DFT results

Within HLE16, a neutral Cl vacancy in SrInClBr₂ (P2₁/m, No. 11) (30 atoms/cell) is found to have a net spin magnetisation per cell of 1.001 Bohr magnetons. A K-for-Ba substitution in BaLa₂S₄ (I-42d, No. 122) (site fraction 1/4) was studied in DFT (PBEsol) (remark: doubtful: the moment doesn't fit the electron count, so bands are partly filled on this k-mesh), where its net spin magnetisation per cell equals 0.521 Bohr magnetons and its maximum local spin moment equals 0.038 Bohr magnetons. Within r2SCAN+D3(BJ), a Se-for-Cl substitution (14-fold site) in YH₆Cu₃O₆Cl₃ (P-3m1, No. 164) (site fraction 1/6) (remark: not the ground state) is found to have a net spin magnetisation per cell of 7 Bohr magnetons and a maximum local spin moment of 0.705 Bohr magnetons. Within r2SCAN meta-GGA, a Sb-for-Mg substitution in SrMg₂H₆ (P4/mmm, No. 123) (site fraction 1/8) is found to have a net spin magnetisation per cell of 1 Bohr magnetons. A neutral Sn-on-Te antisite (next to 1 Ca, 3 Pb and 2 Sn) in CaPb2SnTe4 (P2/m) (32-atom cell) was studied in DFT (PBEsol) (remark: doubtful), where its net spin magnetisation per cell equals 0.423 Bohr magnetons and its maximum local spin moment equals 0.074 Bohr magnetons. Within HSE06 hybrid DFT, neutral interstitial O in FeBiO₄ (Cmmm, No. 65) (24 atoms/cell) (remark: doubtful: the cells may be in different spin or electronic states, so their differences needn't come from the stated change) is found to have a net spin magnetisation per cell of 15.27 Bohr magnetons. A neutral Hf vacancy (18-fold site) in Hf₂Co₁₂Si₇ (P-6, No. 174) (42 atoms/cell) was studied in DFT (PBEsol) (remark: doubtful: the moment doesn't fit the electron count, so bands are partly filled on this k-mesh), where its net spin magnetisation per cell equals 1.171 Bohr magnetons and its maximum local spin moment equals 0.141 Bohr magnetons. Within rVV10, a P-for-S substitution (site 1 of 2) in In₆TeS₂Se₃ (P3m1, No. 156) (x_P = 12.5%) (remark: doubtful) is found to have a net spin magnetisation per cell of 0.333 Bohr magnetons and a maximum local spin moment of 0.065 Bohr magnetons. Within TM, a Fe-for-Pt substitution (next to 12 Pt) in Pt₇Cu (Fm-3m, No. 225) (site fraction 1/28) (remark: doubtful) is found to have a net spin magnetisation per cell of 4.013 Bohr magnetons. Within HSE06 hybrid DFT, a neutral Ti vacancy in a sheet of Ti₂ZrMoTe₈ (24 atoms/cell) (remark: not the ground state; doubtful) is found to have a net spin magnetisation per cell of 2.47 Bohr magnetons. Within BEEF-vdW, a Pb-for-In substitution (site 2 of 6) in In₆AlP₇ (R3m, No. 160) (site fraction 1/18) (remark: doubtful) is found to have a net spin magnetisation per cell of 0.249 Bohr magnetons and a maximum local spin moment of 0.028 Bohr magnetons. Within DFT (PBEsol), a Zn-for-Al substitution (site 1 of 2) in GaAl₄N₂P₃ (I-4m2, No. 119) (site fraction 1/20) (remark: doubtful) is found to have a net spin magnetisation per cell of 0.359 Bohr magnetons and a maximum local spin moment of 0.034 Bohr magnetons. A Co-for-Mn substitution in Ca₂MnSbO₆ (P2₁/m, No. 11) (site fraction 1/4) was studied in r2SCAN-L (remark: not the ground state), where its net spin magnetisation per cell equals 14 Bohr magnetons and its maximum local spin moment equals 3.476 Bohr magnetons. A Si-for-N substitution in Ba₃ZnN₂O (P4/mmm, No. 123) (site fraction 1/8) was studied in DFT-LDA (remark: doubtful: the moment doesn't fit the electron count, so bands are partly filled on this k-mesh), where its net spin magnetisation per cell equals 0.589 Bohr magnetons and its maximum local spin moment equals 0.261 Bohr magnetons. Within r2SCAN meta-GGA, a neutral N vacancy (next to 2 In, 3 Sc and 1 Y) in YSc₂InN₄ (P2/m, No. 10) (32 atoms/cell) (remark: doubtful) is found to have a net spin magnetisation per cell of 0.375 Bohr magnetons and a maximum local spin moment of 0.040 Bohr magnetons. Within r2SCAN+rVV10, an Au-for-Ge substitution in ilmenite-type magnesium metagermanate (R-3, No. 148) (site fraction 1/14) is found to have a net spin magnetisation per cell of 1 Bohr magnetons and a maximum local spin moment of 0.380 Bohr magnetons. Within v2-sregTM, an O-for-N substitution (site 3 of 8) in ordered Sc₀.₃₇₅In₀.₁₂₅Al₀.₅N (Pm, No. 6) (x_O = 4.17%) is found to have a net spin magnetisation per cell of 0.902 Bohr magnetons and a maximum local spin moment of 0.216 Bohr magnetons. A neutral Ge vacancy (next to 3 Ge and 1 Si) in SnGe₅Si₈ (Cm, No. 8) (42 atoms/cell) was studied in TM (remark: doubtful: the moment doesn't fit the electron count, so bands are partly filled on this k-mesh), where its net spin magnetisation per cell equals 1.164 Bohr magnetons and its maximum local spin moment equals 0.167 Bohr magnetons. Neutral antisite Ge on the Mn sublattice in wurtzite-stannite Cu₂MnGeS₄ (32 atoms/cell) was studied in vdW-DF, where its net spin magnetisation per cell equals 15 Bohr magnetons and its maximum local spin moment equals 4.282 Bohr magnetons. A neutral Ga vacancy in ordered In₀.₁₂₅Ga₀.₇₅Al₀.₁₂₅N (F-43m, No. 216) (32 atoms/cell) was studied in r2SCAN meta-GGA, where its net spin magnetisation per cell equals 3.001 Bohr magnetons and its maximum local spin moment equals 0.502 Bohr magnetons. Within r2SCAN+D3(BJ)-ATM, a neutral Sr vacancy in Sr3Ga3Ge2TaO14 (P321) (46-atom cell) is found to have a net spin magnetisation per cell of 2 Bohr magnetons and a maximum local spin moment of 0.439 Bohr magnetons. A P-for-O substitution (site 6 of 6) in Ca₂LaNbO₆ (Pc, No. 7) (site fraction 1/24) was studied in r2SCAN+rVV10, where its net spin magnetisation per cell equals 1 Bohr magnetons and its maximum local spin moment equals 0.454 Bohr magnetons. An O-for-F substitution in K₂TlGaF₆ (R-3, No. 148) (site fraction 1/18) was studied in r2SCAN+D3(BJ), where its net spin magnetisation per cell equals 1 Bohr magnetons and its maximum local spin moment equals 0.545 Bohr magnetons. A neutral Li vacancy in CsLiMgS₂ (I-4m2, No. 119) (25 atoms/cell) was studied in optPBE-vdW, where its net spin magnetisation per cell equals 0.999 Bohr magnetons and its maximum local spin moment equals 0.108 Bohr magnetons. Within r2SCAN+D4, Ra substituting for Rb in RbCuO (I4/mmm) (1 in 12) (remark: doubtful) is found to have a net spin magnetisation per cell of 0.333 Bohr magnetons and a maximum local spin moment of 0.007 Bohr magnetons. A Bi-for-Ti substitution in TiS₃ (titanium trisulfide) (P2₁/m, No. 11) (site fraction 1/8) was studied in DFT-LDA (remark: doubtful), where its net spin magnetisation per cell equals 0.281 Bohr magnetons and its maximum local spin moment equals 0.020 Bohr magnetons. Within r2SCAN meta-GGA, a Fe-for-Cu substitution (site 1 of 2) in enargite (Cu₃AsS₄) (site fraction 1/12) (remark: doubtful: the moment doesn't fit the electron count, so bands are partly filled on this k-mesh) is found to have a net spin magnetisation per cell of 3.137 Bohr magnetons and a maximum local spin moment of 3.178 Bohr magnetons. Within mBJ, a neutral Al vacancy in AlAs (aluminum arsenide) (54 atoms/cell) (remark: doubtful: the moment doesn't fit the electron count, so bands are partly filled on this k-mesh) is found to have a net spin magnetisation per cell of 1.25 Bohr magnetons and a maximum local spin moment of 0.141 Bohr magnetons. A neutral Ba vacancy (16-fold site) in BaHBr₂ (P2/m, No. 10) (32 atoms/cell) was studied in HSE06 hybrid DFT (remark: doubtful), where its net spin magnetisation per cell equals 2 Bohr magnetons. Within DFT-LDA, W substituting for Zn in ZnTe (P6422) (1 in 12) (remark: doubtful: the moment doesn't fit the electron count, so bands are partly filled on this k-mesh) is found to have a net spin magnetisation per cell of 2.556 Bohr magnetons and a maximum local spin moment of 1.896 Bohr magnetons. Within DFT-LDA, MnAl₂ (Cmcm, No. 63) is found to have a net spin magnetisation per cell of 24.75 Bohr magnetons and a maximum local spin moment of 2.376 Bohr magnetons. A Ga-for-Si substitution in SiSSe (C2/m, No. 12) (site fraction 1/12) was studied in rVV10 (remark: doubtful), where its net spin magnetisation per cell equals 0.203 Bohr magnetons and its maximum local spin moment equals 0.035 Bohr magnetons.